Calculated properties

Task: estimate the HSE06 on r2SCAN geometries result for an In atom (with a share of the trapped electrons; neighbours O at 2.15, 2.16, 2.21, 2.29 and 2.50 Å; nearest metal In at 3.01 Å; 2.0 Å from the defect) at an O vacancy (charge 0; the missing O was bonded to 3 In and 1 Ga; nearest metals In at 2.0 Å, In at 2.1 Å, In at 2.1 Å, Ga at 2.3 Å and Ga at 4.0 Å) in amorphous In-Ga oxide (In:Ga = 2:1) (remark: such values missed their lab check, which had only other elements; a learned potential made the glass; it may ionize in a larger cell).
Answer: nuclear quadrupole interaction constant C_Q(¹¹⁵In) -174 MHz and asymmetry η_Q of the quadrupole coupling tensor 0.44

Task: estimate the ωB97M-V//ωB97X-D3(BJ) result for gaseous AsH(NEt2)2 (name: bis(diethylamino)arsine).
Answer: cation relaxation energy (E_relaxed − E_neutral geometry) -0.49 eV

Task: estimate the RPBE result for a substitutional vanadium dopant neighboring a single vacancy in Ag (in the energetically most favorable arrangement on its migration route) (remark: a rival form or path lies close; the same calculation in PBEsol missed its lab check).
Answer: relaxation volume -6.0 Å³

Q: What does LAK with a full core hole on r2SCAN geometries give for an O atom (neighbours Ga at 1.90 Å (which has 4 O), Ga at 1.91 Å (4 O), Zn at 2.11 Å (5 O), In at 2.27 Å (5 O)) in InGaZnO4 quenched into the amorphous state at 270 K ps⁻¹ (quenched, defect-free, sample ID 7, 1 eV broadening applied, energy calibrant: measured ZnO peak) (remark: not checked against measurements; a learned potential made the glass)?
A: The O K-edge absorption cross section at the 1st of 3 peaks is 0.95 Mb, the maximum cross-section σ_max of O K-edge absorption peak 2 of 3 is 1.00 Mb and the O K-edge NEXAFS cross section at the 3rd of 3 maxima is 0.97 Mb.

Task: estimate the r2SCAN+rVV10 on rev-vdW-DF2 geometries result for an ordered monolayer of the phosphonic acid C6H2F5O3P (R-PO(OH)2 → RPO3H* + ½ H2, R = pentafluorophenyl) on bare Ir(111) surface (3.14 molecules/nm², 2 per cell) (remark: not checked against measurements; a thicker slab probably binds a little more strongly).
Answer: energy of reaction per attached molecule starting from the unfunctionalised substrate and the gas (negative if downhill) -1.94 eV

Q: What does r²SCAN give for rs-AlN with 16.7 cation% Ga and 16.7 cation% Gd (unstressed, disorder represented by a single Al32Ga8Gd8N48 quasirandom cell) (remark: not checked against measurements)?
A: The unit-cell dimension a is 4.316 Å.

Task: estimate the DLPNO-CCSD(T)/CBS//B3LYP-D4 plus ωB97M-V/SMD solvation result for the reaction of Si(OH)F2-OH with the H2F3⁻ ion in water that breaks the Si-O bond (3 additional explicit water molecules, 1 M etchant, associative mechanism) (remark: this method missed its lab check).
Answer: Δ‡G at 25 °C (greatest increase from the reactants or any preceding local minimum) 34.0 kJ mol⁻¹ and log10 k (Eyring, per bond, k in s⁻¹, 25 °C, 1 M etchant) 6.8

Task: estimate the PBEsol on HSE06 geometries result for a Ti_Hf center in polar orthorhombic HfO2 in Pca2_1 (charge +2, spin 1, about C1 symmetry, nucleus: Ti with 7 O at 1.91 to 2.25 Å, part of the defect, 2.25 Å from the atom with the most spin) (remark: transition-metal guests' couplings missed their lab check; a lower, rearranged state exists; the electron may be partly the host's own; the orbital term is left out, and may be large).
Answer: ⁴⁷Ti anisotropic hyperfine coupling b (A∥ = a + 2b) 0.03 MHz